formula & symmetry & method & binding energy of a hydrogen-like donor [meV] & orbital radius of a hydrogen-like donor [Å] & static permittivity that screens a point charge \\
\hline
Cd3F6SSn & P1 & DFT-r2SCAN & 45.1 & 13.0 & 12.4 \\
indium orthophosphate & I41/amd & DFT-r2SCAN & 77.99 & 10.0 & 9.4 \\
HgCdSeS & I212121 & r2SCAN+rVV10 & 2.3 & 188.3 & 16.6 \\
Ba3Ga3O14SbSn2 & P321 & DFT-r2SCAN & 56.6 & 11.2 & 11.7 \\
AcNO2Zr & Pnma & DFT-PBEsol & 0.7 & 92.6 & 111.2 \\
Ra3Ba13O16 & Im-3m & DFT-r2SCAN & 1.6 & 50.0 & 96.6 \\
MgN2Ti & Fdd2 & DFT-r2SCAN & 1.8 & 46.7 & 86.1 \\
Cd3Hg2S2Se3 & C222 & r2SCAN+rVV10 & 3.6 & 133.5 & 14.8 \\
CaCdIn4Se4S4 & F-43m & r2SCAN+rVV10 & 11.6 & 46.9 & 13.2 \\
HgS5Zn4 & I-4 & DFT-r2SCAN & 25.6 & 27.4 & 10.3 \\
Ca3GeS2Se2 & P21 & r2SCAN+rVV10 & 26.1 & 20.2 & 13.3 \\
HgMg3SSe3 & R3m & r2SCAN+rVV10 & 34.1 & 23.4 & 9.1 \\
C2Li2SiZn & I-42d & DFT-r2SCAN & 24.3 & 21.1 & 13.9 \\